substrate-free alpha-Al2O3 film (R-3c corundum) with (0001) orientation and 7 layers of cations, 4.8 × 4.8 × 13.0 Å indexing cell, p(2×2), bare, 2 Ca_Al with 1 V_O per 78 Å² cell, dopants in the sub-surface cation layer
functional: r2SCAN on r2SCAN+rVV10 geometries
remark: not checked against measurements
solution energy (taking up rock-salt CaO and giving off corundum): 1.406 eV per Ca
ΔE_vac(doped) − ΔE_vac(undoped) with ΔE_vac taken as dopant-side face minus far face: -0.27 eV